Calculated properties

clean TiN(100) vs. a-SiO₂ with 4.1 OH/nm², initial uptake of (1-ethyl-1,4-cyclohexadiene)(ethylbenzene)ruthenium after the inhibitor butanethiol (100 Pa; a full layer wherever it stays), precursor pressure of 10 Pa by transition-state theory on optB88-vdW//r2SCAN+rVV10 (no better than guessing on published processes) (remark: r2SCAN+rVV10 missed its lab check on sticking probabilities; first steps on ideal surfaces, not a film's selectivity; one patch of a glass that a learned potential made; the limits are for a further step that takes 1 s or no time; the reference surface relaxed to a lower form; the slab has a lower form; this approach missed its lab check on selectivity; uptake on SiO2 is rough; uptake on TiN(100) may be too low) => lower limit of log10 of the uptake rate on TiN(100) over that on SiO₂ at 250 °C -62.8, lower limit of log10 of the uptake rate on TiN(100) over that on SiO₂ at 350 °C -53.5, upper limit of the base-10 logarithm of the uptake rate on TiN(100) relative to SiO₂ at 250 °C -58.2, upper limit of the base-10 logarithm of the uptake rate on TiN(100) relative to SiO₂ at 350 °C -47.7
amorphous In-Ga-Zn-O (In:Ga:Zn = 10:1:1), In atom (bonded to 7 O; 3.99 Å from the defect) at interstitial H (charge +1; as a hydroxyl; nearest metals Zn at 2.2 Å, In at 2.6 Å, In at 2.7 Å, In at 2.8 Å and In at 2.9 Å) by HSE06 on r2SCAN geometries (remark: such values missed their lab check, which had only other elements; a learned potential made the glass) => ¹¹⁵In nuclear quadrupole coupling constant (C_Q) -121 MHz
gas-phase reaction TaCl4Br → TaCl3Br + Cl by a collision-limit estimate on ωB97M-V//PBE0-D3(BJ) (remark: not checked against measurements) => upper bound on log10(k∞/s⁻¹) at 200 °C -19.7, upper bound on log10(k∞/s⁻¹) at 300 °C -13.2, upper bound on log10(k∞/s⁻¹) at 400 °C -8.7
CH3NH2 adsorbed on Mo(110) by rev-vdW-DF2 (remark: this method missed its lab check on binding energies) => Gibbs adsorption energy within the harmonic approximation at 200 °C and 10 Pa -0.06 eV, Gibbs adsorption energy within the harmonic approximation at 300 °C and 10 Pa 0.18 eV, Gibbs adsorption energy within the harmonic approximation at 400 °C and 10 Pa 0.42 eV
Al(acac)Cl adsorbed on Al/Rh-terminated RhAl(110), acac: acetylacetonate by optB88-vdW//rev-vdW-DF2 (remark: the same calculation in rev-vdW-DF2 missed its lab check) => E_f [Al(s)/CH₄(g)/H₂O(g)/HCl(g)/H₂(g) references] 0.13 eV
one Sb atom on free-standing monolayer 1T-ZrS2 with one S vacancy in the upper face, where it lands from above by r2SCAN+rVV10 => q_Bader(Sb) -0.60 e, Hirshfeld spin population of Sb, N↑ − N↓ 0.51 μB, total spin moment of the cell 1 μB, minimum Sb–Zr distance 2.98 Å
non-crystalline HfO₂ with 6.7 surface OH groups per square nanometer, reaction O-H* + Ru(tmm)(CO)3 → O-Ru(CO)3(tmm·H)* (Ru(tmm)(CO)3 = tricarbonyl(trimethylenemethane)ruthenium) at a full inhibitor layer of 3-hexyne (bound by hexyne + H* → C6H11*; 2.5 per nm²), supercell area 1.19 nm², p_gas = 10 Pa by transition-state theory on rev-vdW-DF2//r2SCAN+rVV10 (remark: not checked against measurements; one patch of a glass that a learned potential made; with estimated vibrations) => activation energy for reaction out of the adsorbed state from the Arrhenius equation at 250 °C 2.79 eV, base-10 logarithm of the unimolecular rate constant from the adsorbed state in s⁻¹ at 250 °C -15.0, base-10 logarithm of the reverse rate coefficient in s⁻¹ at 250 °C 2.2, log10 of the one-way (forward) rate per site in s⁻¹ at 250 °C, with no reverse reaction -24.0
the reaction SiBr* + H* → HBr* + Si* on Si-terminated NbSi2(10-12) by harmonic transition-state theory on optB88-vdW//rev-vdW-DF2 (remark: the same calculation in rev-vdW-DF2 missed its lab check on barriers; the saddle has no imaginary mode on a rigid slab) => log10 of the forward rate constant in site⁻¹ s⁻¹ at 200 °C and unit coverages -6.9, log10 of the forward rate constant in site⁻¹ s⁻¹ at 300 °C and unit coverages -3.4, log10 of the forward rate constant in site⁻¹ s⁻¹ at 400 °C and unit coverages -0.9, base-10 logarithm of the per-site reverse rate constant in s⁻¹ at 300 °C and unit coverages 8.7